When CdPb4Se3Te2 (space group Cm) is calculated with PBEsol, the formation energy is -0.44 eV atom⁻¹.
We ran TM on ordered Mg0.5Zn0.375Cd0.125S (space group C2) (remark: doubtful: it includes the strain energy of another functional's geometry) and found that its formation energy is -1.09 eV atom⁻¹.